Simulation summary

## gallium arsenide (GaAs) (space group F-43m, no. 216), Ga_As at the As core of the perfect 60° dislocation, Burgers vector 1/2⟨110⟩, line along ⟨110⟩, glide plane (111), core structure: glide set, with a 5/7 ring and a single period, one defect per 16.0 Å of line
r2SCAN meta-GGA results
remark: this method missed its lab check in Si
binding energy to the dislocation (positive if they attract, Fermi level 0.16 eV above the valence band): 2.56 eV
binding energy to the dislocation (positive if they attract, Fermi level 0.72 eV above the valence band): 1.52 eV

## theta-alumina, Si_Al-Si_Al associate, charge +1, spin 1/2, on the Al site with 4 O at a mean 1.77 Å and the Al site with 4 O at a mean 1.77 Å, about Cs symmetry, nucleus: Si with 4 O at 1.67 to 1.73 Å, part of the defect and with the most spin, mean of 2 alike
HSE06 hybrid DFT results
remark: this charge is never the stable one; the isotropic part lacks core polarization
principal ²⁹Si hyperfine value (smallest in size): -277 MHz
principal ²⁹Si hyperfine value (middle in size): -277 MHz
principal ²⁹Si hyperfine value (largest in size): -355 MHz

## adsorbate-free Mo(110), P atom (bonded to 3 O and C) of intact adsorbed BuPO3H2, θ = 0.65 nm⁻²
r2SCAN ΔSCF on r2SCAN+rVV10 geometries results
remark: not checked against measurements
core-level P 2p3/2 binding-energy shift (relative to P bonded to 3 O and C in gaseous BuPO3H2, after adding the adsorbate-free surface's work function): -0.18 eV
initial-state part of the P 2p3/2 shift (relative to P bonded to 3 O and C in gaseous BuPO3H2, after adding the adsorbate-free surface's work function): 2.13 eV
final-state (screening) part of the P 2p3/2 shift (relative to P bonded to 3 O and C in gaseous BuPO3H2, after adding the adsorbate-free surface's work function): -2.31 eV

## bare HfO2(-111) slab of the monoclinic polymorph, reaction WF6 → WF5* + F* (dissociative adsorption), in-plane supercell area 1.31 nm²
transition-state theory on r2SCAN+rVV10 results
remark: this method missed its lab check on barriers
log10 of the rate constant of crossing the barrier in s⁻¹ (from the adsorbed state, 100 °C): 9.2
log10 of the rate constant of crossing the barrier in s⁻¹ (from the adsorbed state, 200 °C): 10.0
log10 of the rate constant of crossing the barrier in s⁻¹ (from the adsorbed state, 300 °C): 10.5
log10 of the rate constant of crossing the barrier in s⁻¹ (from the adsorbed state, 400 °C): 10.8

## HCl on Al/Rh-terminated RhAl(110) with 8.9 preadsorbed O atoms/nm², slab cell with a surface area of 1.01 nm²
r2SCAN+rVV10//rev-vdW-DF2 results
remark: the same calculation in rev-vdW-DF2 missed its lab check on clean surfaces; the surface itself rearranges; an adsorbed state may be short-lived; only a state on top of the layer, and a chemisorbed one may have been missed; may include a further rebuilding of the surface
adsorption energy (negative if bound): -0.46 eV

## single Co adatom on the Al(111) surface alloy with 25 at.% Si in the outermost layer
transition-state theory on RPBE results
remark: not checked against measurements; the adatom is metastable, as it's lower once it enters or rearranges the surface; it's partly embedded in the top layer; the added element's arrangement is assumed; the prefactor is assumed, and may be tenfold off; only a scale, as the barrier is under 3 kT
rate per path of exchange with a surface atom (25 °C): 2.9e+12 s⁻¹
rate per path of exchange with a surface atom (100 °C): 4.2e+12 s⁻¹
rate per path of exchange with a surface atom (250 °C): 7e+12 s⁻¹
rate per path of exchange with a surface atom (400 °C): 9.9e+12 s⁻¹

## hydrogen loss from adsorbed SiHF2 (SiHF2* → SiF2* + H*) on the Mo/Si-terminated (110) slab of tetragonal MoSi2
harmonic transition-state theory on rev-vdW-DF2 results
remark: this method missed its lab check on barriers; the saddle has no imaginary mode on a rigid slab; the saddle is mainly another motion than the bond's breaking
log10 of the forward rate constant in s⁻¹ (200 °C): 10.8
log10 of the forward rate constant in s⁻¹ (300 °C): 11.2
log10 of the forward rate constant in s⁻¹ (400 °C): 11.5
log10 of the backward rate constant in s⁻¹ (300 °C, per site at unit coverages): 9.8

## MFM capacitor at V = 0 (film: Pca21 Hf0.5Zr0.5O2 (001), both electrodes: RuO2 (100) with O termination), 8 cation planes thick, ordered alloy, rutile RuO2 strained to fit the film, abrupt single-domain model, polarization counted from cubic fluorite, with 1 O removed for each outermost cation at its top interface, polarized toward the top interface
RPBE on r2SCAN+rVV10 geometries results
remark: not checked against measurements; an electrode reconstructed; an energy is sensitive to spin; the reference film became distorted at an interface; includes any change in the interface's reconstruction
energy change from the stoichiometric interface (relative to O2 at 0 K, uncorrected): 2.36 eV per O removed

## O_N at a two-Si-backed N dangling-bond site near the interface of Si3N4 with the polar faces of GaN, N-face (000-1) GaN/a-Si3N4 interface 2, 2.5 Å into the Si3N4
HSE06 hybrid DFT results
remark: one site in one model; one charge is only metastable; this method missed its lab check
transition level above valence band of GaN (-1/-2): 3.57 eV

## bare AlN(0001) with a (2×2) Al adatom reconstruction, neutral Y atom on Al's site, A_cell = 1.00 nm²
rev-vdW-DF2//r2SCAN+rVV10 results
remark: r2SCAN+rVV10 missed its lab check; includes a rearrangement of the surface
segregation energy from the fifth atomic layer to an adatom's place (negative if favourable): -0.51 eV
segregation energy from the fifth atomic layer to the top atomic layer (a site that bears an adatom) (negative if favourable): -1.29 eV
segregation energy from the fifth atomic layer to the top atomic layer (a threefold site) (negative if favourable): -2.83 eV
segregation energy from the fifth atomic layer to the third atomic layer (negative if favourable): -0.10 eV

## β-gallium oxide (space group C2/m, no. 12), N_O-Fe_Ga associate, charge +1, spin 5/2, on the Ga site with 6 O at a mean 2.00 Å and the O site with 3 Ga at a mean 1.87 Å, about Cs symmetry, nucleus: O with 3 Ga at 1.82 to 2.06 Å and 1 Fe at 2.13 Å, 2.13 Å from the atom with the most spin, mean of 2 alike
r2SCAN on HSE06 geometries results
remark: in a test radical the isotropic part was over 25% off the all-electron value
isotropic ¹⁷O hyperfine coupling a: -10.8 MHz
axial ¹⁷O hyperfine coupling b (A∥ = a + 2b): -2.80 MHz

## clean Y2O3(111) surface of the bixbyite phase, reaction Y(CF3COO)* + CF3COOH(g) → Y(CF3COO)2* + H* (on O) at a top Y atom (originally bonded to 5 O), 1.94 nm² slab cell
ωB97M-V//r2SCAN+rVV10 results
remark: not checked against measurements; a state may be metastable
reaction energy of the ligand's uptake: -1.99 eV

## zincblende SiGe (space group F-43m, no. 216), Nb_Si, an ordered alloy, charge 0, spin 1/2, about D2d symmetry, nucleus: Si with 4 Ge at 2.39 to 2.40 Å, 3.97 Å from the atom with the most spin, mean of 8 alike
PBEsol on HSE06 geometries results
remark: the isotropic part lacks core polarization
isotropic ²⁹Si hyperfine coupling a: -35.3 MHz
axial ²⁹Si hyperfine coupling b (A∥ = a + 2b): -1.10 MHz

## OH-terminated SiO2(101) (α-cristobalite, single silanols, 4.9 OH nm⁻²), etch step (*O)2SiCl2 + HCl(g) + H2O(g) → (*O)SiCl3 + *OH + H2O(g) (HCl breaking the Si-O back bond, with H2O as the proton's relay; once the site has reacted with 1 HCl), A_cell = 1.63 nm²
r2SCAN+rVV10 results
highest occupied level of the slab (before the step, relative to vacuum): -8.18 eV
lowest unoccupied level of the slab (before the step, relative to vacuum): -1.59 eV
highest occupied level of the slab (after the step, with any gaseous product gone, relative to vacuum): -7.93 eV
lowest unoccupied level of the slab (after the step, with any gaseous product gone, relative to vacuum): -1.59 eV

## gaseous NiOI, name: iodooxonickel
binary-encounter-Bethe (BEB) theory on G0W0 levels//ωB97X-D3(BJ) results
remark: not checked against measurements
total electron-impact ionization cross section at 70 eV: 9.96 Å²
total electron-impact ionization cross section at 100 eV: 9.71 Å²
total electron-impact ionization cross section at 200 eV: 8.03 Å²
total electron-impact ionization cross section at 500 eV: 5.06 Å²
total electron-impact ionization cross section at 1000 eV: 3.20 Å²

## initially bare Au(111), after adsorbing 10.3 O per nm², 0.87 nm² cell
r2SCAN+rVV10 results
remark: a rebuilt layer, which a real surface needn't reach; this method missed its lab check on level shifts
work function: 5.93 eV
change in work function from the unmodified surface: 0.66 eV

## a 2-atom Ni cluster on Ir(111), lowest form found, unreacted with the surface
RPBE results
remark: the same calculation in r2SCAN+rVV10 missed its lab check
binding energy per atom against isolated adatoms (positive if bound): 0.06 eV
energy to detach one atom as an isolated adatom: 0.13 eV
energy per atom relative to the bulk metal: 0.56 eV
binding energy per atom against free atoms (positive if bound): 3.58 eV

## interstitial H in amorphous In2O3 (in cells of 150 atoms), mean over sites
DD-PBE0 results
remark: a learned potential made the glass; not checked against measurements; leaves out levels buried in the valence band, so may be too shallow; some of its traps are shallow in r2SCAN, and may ionise in a larger cell
filled Kohn-Sham defect level relative to the conduction band minimum (charge -1, as a hydroxyl beside two trapped electrons): -0.95 eV

## HF* on Al3Ta(110) (Al-terminated) with 17.2 F per nm² pre-adsorbed, slab cell with a surface area of 1.4 nm²
rev-vdW-DF2 results
remark: the surface itself rearranges; the layer rearranges into a lower form than its reference; the layer has a lower arrangement that the search missed; may include a further rebuilding of the surface; the layer is metastable
net Bader charge on the adsorbate: -0.04 e
work function change on adsorption: -0.36 eV
highest harmonic wavenumber of the adsorbate: 2421 cm-1

## adsorbate-free cubic-phase TaN(100) with structural distortion, S atom (bonded to H and C, and to Ta of the surface) of intact adsorbed BuSH, θ = 0.65 nm⁻²
RPBE ΔSCF on r2SCAN+rVV10 geometries results
remark: not checked against measurements; the thin slab distorts; the surface is metastable, as it has a lower form; the slab is probably too thin, so it may be 0.4 eV off
core-level S 2p3/2 binding-energy shift (relative to S bonded to H and C in gaseous BuSH, after adding the adsorbate-free surface's work function): -1.44 eV

## amorphous In-Ga-Zn oxide (In:Ga:Zn = 2:3:1), Ga atom (neighbours O at 1.81, 1.85 and 1.92 Å; nearest metal Zn at 3.00 Å; 2.37 Å from the defect) with the most spin in its sphere at an O vacancy holding one H (charge 0; as H on metal; the missing O was bonded to 1 In and 2 Ga; nearest metals Ga at 1.7 Å, In at 2.2 Å, Ga at 2.4 Å, Ga at 3.4 Å and Ga at 3.8 Å)
HSE06 on r2SCAN geometries results
remark: not checked against measurements; a learned potential made the glass; this method's Ga and In couplings were 30 to 70% too small in two measured radicals; the isotropic part lacks core polarization; this form is never the stable one in HSE06
isotropic ⁶⁹Ga hyperfine coupling: 1699 MHz
principal ⁶⁹Ga hyperfine value (smallest in size): 1632 MHz
principal ⁶⁹Ga hyperfine value (middle in size): 1633 MHz
principal ⁶⁹Ga hyperfine value (largest in size): 1833 MHz

## a Ge vacancy near the interface of Al2O3 on Ge(001), 3.3 Å into the Ge from interface 1, the upper (001) face of Ge against Al2O3, at a site bonded to 4 Ge
TASK results
remark: one site in one model; one charge is only metastable; not converged with the cell's size; the same calculation in HSE06 missed its lab check
transition level above valence band of Ge (-3/-4): 1.01 eV

## amorphous Hf2Si2O5N2 network, reaction Si-N + H2 → Si-H + H-N of one molecule with one Si-N bond, at one 1.68 Å bond picked as typical, with the attacked Si bonded to 2 O and 2 N, and the leaving N to 2 Si and 1 Hf at angles of 126° and 134° to the bond
PBE0-D3(BJ) on r2SCAN+rVV10 geometries results
remark: not checked against measurements; a learned potential made the glass; the search is unsure in glasses with a metal
energy of the molecule beside the bond before it reacts (relative to the free gas and the empty glass): 0.84 eV

## a-InGaZnO4 cooled at a rate of 3 × 10¹² K/s, O atom (bonded to 1 In and 2 Ga; 3.44 Å from the defect) at an O vacancy (charge +2; the missing O was bonded to 1 In and 1 Ga; nearest metals In at 2.3 Å, Zn at 2.9 Å, Ga at 3.1 Å, In at 3.2 Å and In at 3.3 Å)
r2SCAN meta-GGA results
remark: not checked against measurements; a learned potential made the glass; includes a lasting rearrangement of the glass; without the cell's charged background, about 0.2 eV higher per unit of positive charge; with the core hole its sign may differ
initial-state O 1s binding-energy shift (relative to its element's mean in the defect-free film): 0.25 eV
initial-state O 1s binding-energy shift (relative to the same atom without the defect): 0.04 eV

## BaZrO3-based perovskite alloy with 1 Sc on the Zr sublattice and 1 F on the O sublattice per 8 formula units, most stable of the arrangements considered, mechanically free, symmetry Pm
r2SCAN+rVV10 results
remark: not checked against measurements; its symmetry isn't settled
effective coordination number of Zr: 6
largest displacement of Zr from its ideal site: 0.12 Å
mean bond length of Sc: 2.093 Å
shortest bond of Sc: 2.030 Å
effective coordination number of Sc: 5.9
largest displacement of Sc from its ideal site: 0.08 Å

## gaseous GaI, name: gallium monoiodide
G0W0@ωB97X-D3(BJ)//ωB97X-D3(BJ) results
binding energy of occupied level 1 (counted from the highest, with levels of like energy grouped): 9.1 eV

## zinc-blende InP (space group F-43m), N on P's site next to a vacancy of In, charge -2, spin 1/2, about Cs symmetry, nucleus: P with 3 In at 2.52 to 2.53 Å, 3.99 Å from the atom with the most spin, mean of 2 alike
r2SCAN on HSE06 geometries results
remark: the isotropic part lacks core polarization
isotropic ³¹P hyperfine coupling a: 72.6 MHz
axial ³¹P hyperfine coupling b (A∥ = a + 2b): 8.04 MHz

## α-AlF3(11-20), reaction Al* + F* + SiI4(g) → AlI* + SiFI3(g) at a top Al atom (originally bonded to 5 F), 1.39 nm² cell
ωB97M-V//r2SCAN+rVV10 results
remark: not checked against measurements
reaction energy of the ligand's uptake: -0.27 eV

## amorphous Ga-Zn-O with Ga:Zn = 1:2, Ga atom (bonded to 4 O; 3.37 Å from the defect) at interstitial H (charge -1; as a hydroxyl; nearest metals Zn at 2.5 Å, Zn at 2.6 Å, Ga at 2.7 Å, Zn at 2.7 Å and Ga at 2.7 Å)
r2SCAN meta-GGA results
remark: not checked against measurements; a learned potential made the glass; metals trap two of the electrons, and in HSE06 such forms are almost never as stable as charge +1; includes a lasting rearrangement of the glass; without the cell's charged background, about 0.2 eV higher per unit of positive charge; with the core hole its sign may differ
initial-state Ga 1s binding-energy shift (relative to its element's mean in the defect-free film): 0.19 eV
initial-state Ga 1s binding-energy shift (relative to the same atom without the defect): -0.38 eV

## Al–CH3CH(CH2)CH3 bond cleavage in Al(CH3CH(CH2)CH3)F* to AlF* + CH3CH(CH2)CH3* on the Al-terminated (110) surface of D023-ZrAl3
harmonic transition-state theory on rev-vdW-DF2 results
remark: this method missed its lab check on barriers
log10 of the forward rate constant in s⁻¹ (200 °C): 6.5
log10 of the forward rate constant in s⁻¹ (300 °C): 7.6
log10 of the forward rate constant in s⁻¹ (400 °C): 8.4
log10 of the backward rate constant in s⁻¹ (300 °C, per site at unit coverages): 11.4

## zircon-type hafnium silicate, Mn_Hf, N↑ − N↓ equivalent to 3 μB at q = 0 and 4 μB at q = -1
DD-r2SCAN results
remark: such values missed their lab check
relaxation energy (charge 0, from the geometry of charge -1): 1.19 eV
Huang Rhys factor (charge 0, from the geometry of charge -1): 24
effective phonon energy (charge 0, along the 0/-1 configuration coordinate): 42 meV
relaxation energy (charge -1, from the geometry of charge 0): 1.45 eV
Huang Rhys factor (charge -1, from the geometry of charge 0): 39
effective phonon energy (charge -1, along the 0/-1 configuration coordinate): 32 meV

## non-crystalline In–Ga–Zn oxide with [In]:[Ga]:[Zn] = 3:2:1, 12 O atoms (those within 4 Å of the defect) at interstitial H (charge -1; as H on metal; nearest metals In at 1.9 Å, In at 1.9 Å, Zn at 2.3 Å, In at 2.7 Å and Ga at 3.3 Å)
r2SCAN meta-GGA results
remark: not checked against measurements; a learned potential made the glass; usually not the lowest form at this charge; without the cell's charged background, about 0.2 eV higher per unit of positive charge
mean initial-state O 1s binding-energy shift (relative to the same atoms without the defect): -0.06 eV